First-principles data

We ran r2SCAN meta-GGA on Hf2VMo2 (R-3m) (+3.6% uniaxial strain along [11-20], other dimensions held) (remark: without LO-TO splitting) and found that its highest Γ-point phonon frequency is 221 1/cm.